Computed values

| Crystal | Space group | Case | Theory | Remark | Result |
|---|---|---|---|---|---|
| orthorhombic ordered BaSe0.25Te0.75 | Cmmm | P_Se center, on 1 of 4 sublattice sites | optB86b-vdW | doubtful: it includes the strain energy of another functional's geometry | substitution energy E_sub 3.07 eV |
| orthorhombic SiSe | Cmc2_1 | nanosheet, 2-layer stack | rVV10 | - | harmonic average of the effective mass of holes over crystal directions 1.275 m_0 |
| CaScInO4 | Cmc21 | - | SevenNet-0 (machine-learned potential) | - | atomic volume 12.6 A^3/atom |
| Al3As2Sb | Pmn21 | - | HSE06 | - | atomic volume 24.9 A^3/atom |
| tetragonal KGaPo2 | I4/mcm | (101) surface, 8.2 Å thick | PBEsol | - | electron affinity (EA) 3.42 eV |
| Nb2S | P4/nmm | (100) surface, 6.7 Å film | PBEsol | - | electron work function 4.18 eV |
| tetragonal Sr2AgZn4Ga3 | P-4m2 | - | GAM | - | electronic DOS in a window of about ±0.4 eV centered on the Fermi energy 0.443 states/eV per atom |
| orthorhombic Hf2InB2 | Cmmm | (110) surface, 12.1 Å thick | PBEsol | - | electronic DOS in a window of about ±0.2 eV centered on the Fermi energy 0.355 states/eV per atom |
| orthorhombic CaLaCuSSe2 | Cmcm | Bi_Ca center, on 1 of 6 sublattice sites | r²SCAN+D3(BJ) | - | substitution energy E_sub 5.06 eV |
| monoclinic LiSbS | P2_1/m | Bi_S center, on 1 of 8 sublattice sites | optB88-vdW | - | cell spin magnetic moment 0.953 μB; maximum atom-resolved spin moment 0.405 μB |
| monoclinic Sr2HfBiO6 | P2_1/c | (010) surface, 8.9 Å thick | r²SCAN | - | average nearest-neighbour interatomic distance 2.120 Å; slab thickness d between the centres of the outermost atoms 7.869 Å; shortest interatomic distance 1.908 Å |
| tetragonal InGa4BAs6 | P-4m2 | - | r²SCAN | - | a-axis lattice constant 3.932 Å; cell length c 17.07 Å |
| Ba4ZnO | Cmcm | (100) surface, 10.2 Å film | MS-PBEl | doubtful: it includes the strain energy of another functional's geometry | surface energy σ 0.25 J m⁻² |
| La2Ru2CGe2 | C2/m | B substituting for C, 1 in 4 | r²SCAN | - | substitution energy E_sub -0.13 eV |
| tetragonal Ta5Ti6NbAl12 | I4/mmm | - | PBEsol | - | formation energy from the elements -0.32 eV/atom |
| rhombohedral BaAu3Si | R3 | V_Au (q = 0) center, supercell of 35 atoms | HISS | - | electronic DOS in a window of about ±0.4 eV centered on the Fermi energy 0.265 states/eV per atom |